DFT results

According to r²SCAN, LuRu₆P₄ (P6̄m2) has a density of 9.89 g/cm³, an energy above competing phases of -1 meV/atom, a cohesive energy of 5.86 eV/atom and a states at Fermi level of 0.40 per eV per atom.
According to r²SCAN, PdSiS₃(401) surface (C2/m) has a surface energy of 0.04 J/m².
According to r²SCAN+U, RbNa₂CrO₄ (I4̄2m) has a lowest optical vibration at Γ of 108 cm⁻¹.
According to HSE, Cu₂ZnSnTe₂Se₂ (P1) has a calculated least direct gap of 0.76 eV.